DFT results

According to PBE+D3(BJ), ScTaCl8 [P2] (remark: doubtful) has a hole mass (harmonic mean over directions) of 2.171 m_e.
According to DFT (r2SCAN), LaCuSTe [P21/c] has a hole mass (harmonic mean over directions) of 0.400 m_e.
At the DFT (PBEsol) level, yttrium niobate (YNbO<sub>4</sub>) [P-4m2] (remark: doubtful) shows a hole mass (harmonic mean over directions) of 1.372 m_e.
According to GFN1-xTB (tight binding), h-BN [P63/mmc] (-2.4% uniaxial strain along [11-20], other dimensions held) (remark: doubtful) has a hole mass (harmonic mean over directions) of 1.223 m_e.
According to DFT-LDA, KMgSb [P4/nmm] (-1.5% biaxial strain in the (001) plane) (remark: doubtful) has a hole mass (harmonic mean over directions) of 0.482 m_e.
According to DFT-LDA, Zr<sub>2</sub>HfTiO<sub>8</sub> [P1] (-0.5% biaxial strain in the (100) plane) (remark: doubtful) has a hole mass (harmonic mean over directions) of 2.902 m_e.
At the DFT (PBEsol) level, CdZn5S6 [P3m1] (at 1.5 GPa) shows a hole mass (harmonic mean over directions) of 0.546 m_e.
At the rev-vdW-DF2 level, GeBiSbSe<sub>4</sub> [Cm] shows a hole mass (harmonic mean over directions) of 0.203 m_e.
According to DFT (r2SCAN), silica (SiO<sub>2</sub>) [Cmcm] (+1% biaxial strain in the (100) plane, other dimensions held) (remark: doubtful) has a hole mass (harmonic mean over directions) of 2.082 m_e.
According to PBE+D3(BJ), In<sub>4</sub>Ga<sub>4</sub>P<sub>5</sub>As<sub>3</sub> [Cm] (-0.8% uniaxial strain along [010]) has a hole mass (harmonic mean over directions) of 0.103 m_e, an energy relative to the unstrained cell of 0.480 meV/atom and a uniaxial stress, positive in tension of -0.800 GPa.
According to DFT (r2SCAN), GaTaC<sub>2</sub> [P6<sub>3</sub>mc] (on the lattice of GaVC2) has a hole mass (harmonic mean over directions) of 0.803 m_e.
At the DFT (PBEsol) level, ordered Sn<sub>0.2</sub>Si<sub>0.8</sub>C [R3m] shows a hole mass (harmonic mean over directions) of 0.605 m_e.
At the DFT (PBEsol) level, In<sub>2</sub>GaAlS<sub>6</sub> [R3] shows a hole mass (harmonic mean over directions) of 0.631 m_e.
At the DFT (PBE) level, Ba1 Bi1 Na1 O6 Ti1 [F-43m] (remark: doubtful: the gap is so narrow that the bands may be inverted) shows a hole mass (harmonic mean over directions) of 1.427 m_e.
According to DFT (PBEsol), β-silicon nitride (+0.75% biaxial strain in the (0001) plane) has a hole mass (harmonic mean over directions) of 1.051 m_e.
At the DFT (PBE) level, SiGe3O8 [C2] (+1% uniaxial strain along [010]) shows a hole mass (harmonic mean over directions) of 2.662 m_e.